Calculated properties

Calculations on Ag₂CuF₄ (C2/m) with r²SCAN yield a magnetic moment of 0.00 μB per atom.